Computed values

Compound; Space group; Theory; Result
CdSnAsP; I212121; r2SCAN with spin-orbit coupling; "split-off energy Δ_0 at the VBM in r²SCAN 0.202 eV; r²SCAN spin-splitting energy ΔE at the VBM 0.000 meV; r²SCAN linear spin-splitting constant α_VBM 0.18 eV Å; Rashba contribution to the spin texture at the valence band edge (r2SCAN) 0.00 %; r²SCAN VB-edge uniaxial spin fraction 93 %"
tetragonal AgCuZnSiTe4; I-4, #82; r2SCAN with spin-orbit coupling; "split-off energy Δ_0 at the VBM in r²SCAN 0.570 eV; r²SCAN spin-splitting energy ΔE at the VBM 0.000 meV; r²SCAN linear spin-splitting constant α_VBM 0.24 eV Å; Rashba contribution to the spin texture at the valence band edge (r2SCAN) 0.00 %; conduction-band-edge spin splitting calculated with r²SCAN 0.000 meV"